Simulation summary

| Crystal | Method | Remark | Result |
|---|---|---|---|
| a-TaO2.14N0.24 on a 1L MoS2 substrate | r2SCAN with hybrid band edges | a learned potential made the glass; this method failed its lab check | ΔEc (TaO2.14N0.24 relative to MoS2) 0.907 eV; ΔEv (hole barrier) 1.786 eV |
| GdB2 contact to Si(111) | r2SCAN with HSE06 band edges | this method failed its lab check; 4f levels left out | φBn 0.44 eV; φBp 0.68 eV |